Within DFT-r2SCAN, Mg3RhGa in Pmmn, #59 is found to have a mean atoms-in-molecules (AIM) basin volume for Mg of 7.0 Å3, a mean atoms-in-molecules (AIM) basin volume for Rh of 36.9 Å3 and a mean atoms-in-molecules (AIM) basin volume for Ga of 33.5 Å3.

C14H10Au2CuN6 in P2_1/c, #14 was studied in r2SCAN+rVV10, where its mean atoms-in-molecules (AIM) basin volume for Cu equals 9.5 Å3, its mean atoms-in-molecules (AIM) basin volume for Au equals 29.1 Å3, its mean atoms-in-molecules (AIM) basin volume for C equals 10.7 Å3, its mean atoms-in-molecules (AIM) basin volume for N equals 17.4 Å3 and its mean atoms-in-molecules (AIM) basin volume for H equals 6.1 Å3.